Computed values

compound  symmetry  system  theory  result
InScZnO₄  R3m  -  GGA-PBEsol  average electron effective mass 0.26 m₀
Na₄Au₂CSe  Amm2  P substitutional on Se (P_{Se}), 1 in 4  GGA-PBEsol  substitutional energy 1.37 eV
V₆CoNi  Pm3̄  -  revPBE  density of states N(E) averaged over approximately EF ± 0.4 eV 1.147 states/eV per atom
MgBeO₂  P3m1  (112̄0)-oriented surface, 4.5 Å film  GGA-PBE  electron affinity 2.13 eV
SrMg₂Sb₂  P3̄m1  -  r²SCAN0  calculated widest DOS gap near the Fermi level EF 2.470 eV; calculated HOMO-LUMO gap 2.470 eV
YSeH  P6̄m2  (112̄0)-oriented surface, 5.7 Å film  GGA-PBEsol  calculated band gap 1.15 eV
CrB-type ZrSi  -  neutral Zr self-interstitial (Zrᵢ), 24-atom cell, Si-rich  PET-OMat-S (machine-learned potential)  formation energy 8.49 eV
Ti2TaAl5  P4/mmm  neutral Ta vacancy, 32-atom cell, from the pure elements  GGA-PBEsol  formation energy 1.63 eV